Computed values

Task: estimate the DD-PBE0 on HSE06 geometries result for Cd on Si's site in diamond cubic Si (Fd-3m) (charge +1, spin 3/2, about Td symmetry, nucleus: Si with 4 Si at 2.33 to 2.36 Å, 3.89 Å from the atom with the most spin, mean of 12 alike).
Answer: spin density integrated over the atom's Voronoi cell 0.034 electrons

Q: What does HSE06+rVV10 on r²SCAN+rVV10 geometries give for isolated Ir atom on defective free-standing ML 1H-MoS₂ (one V_S, upper S sublayer) (where the adatom comes to rest from above, 2D periodic sheet model with 80 atoms)?
A: The top filled electronic level, measured from the vacuum level on the side where the atom sits is -6.13 eV and the absolute LUMO level on the vacuum scale, atom side is -4.62 eV.

Q: What does DD-RSH-CAM give for Zn_Mo in 3R-MoS₂ (R3m, #160) (remark: a charge may not be stable)?
A: The E(−3/−2) - E_VBM is 1.31 eV and the E_CBM - E(−3/−2) is 0.07 eV.

Task: estimate the r²SCAN-D4//ωB97X-D3(BJ) result for the gas-phase dissociative electron attachment e⁻ + MoO2(NEt2) → MoO(NEt2)⁻ + O (remark: not checked against measurements).
Answer: minimum energy thermochemically required for the reaction at 0 K 6.22 eV

Q: What does DFT (r2SCAN) give for a Zn atom (neighbours O at 1.94, 1.98, 2.06 and 2.10 Å; nearest metal Zn at 2.60 Å; 4.74 Å from the defect) at an O vacancy (charge +1; the missing O was bonded to 1 Ga and 2 Zn; nearest metals Ga at 1.8 Å, Zn at 2.1 Å, Zn at 2.2 Å, Ga at 2.9 Å and Ga at 3.3 Å) in amorphous oxide of Ga and Zn in the atomic ratio 1:1 (remark: not checked against measurements; a learned potential made the glass; the isotropic part lacks core polarization; this form is never the stable one in HSE06)?
A: The contact hyperfine coupling to the Zn-67 nucleus is 9.4 MHz, the smallest-magnitude principal component of the zinc-67 hyperfine interaction is 8.8 MHz, the intermediate-magnitude ⁶⁷Zn A-tensor principal component is 9.2 MHz and the ⁶⁷Zn hyperfine principal value (largest in magnitude) is 10.0 MHz.

Q: What does a mean-field microkinetic model on optB88-vdW//rev-vdW-DF2 (worse than guessing on published processes) give for thermal TiSi₂ ALD (first pulse: TiBr₄, second pulse: SiH₃Cl, substrate: Si-terminated TiSi₂(111), Strukturbericht C54) (doses: 10 Pa for 2 s then 100 Pa for 10 s, with 5 s purges) (remark: this model missed its lab check; depends on steps whose barriers are unknown; some by-products' volatility is assumed; saturation is unsure, as dense layers rebuild the surface; self-limited growth)?
A: The net Si GPC at 300 °C is 4.9 atoms/nm², the net Ti GPC at 300 °C is 2.5 atoms/nm², the net Si GPC at 400 °C is 4.6 atoms/nm² and the net Ti GPC at 400 °C is 2.3 atoms/nm².

Q: What does CCSD(T)//ωB97X-D3(BJ) give for the gas-phase dissociation SiF2 → SiF + F (remark: not checked against measurements)?
A: The bond dissociation energy (BDE) at 0 K is 6.62 eV.

Task: estimate the r²SCAN-D4//ωB97X-D3(BJ) result for the gas-phase ion-pair formation e⁻ + SiEt(NMe2)3 → SiEt(NMe2)2⁺ + NMe2⁻ + e⁻ (remark: not checked against measurements).
Answer: minimum energy thermochemically required for the reaction at 0 K 8.56 eV